DFT results

| compound | space group | method | ΔE_mix vs. P-3m1 LiLuTe2 and P-3m1 AgLuTe2 [meV atom⁻¹] |
|---|---|---|---|
| monoclinic LiAgLu2Te4 | No. 10 | PET-MAD-S 1.6 (machine-learned potential) | -1.839 |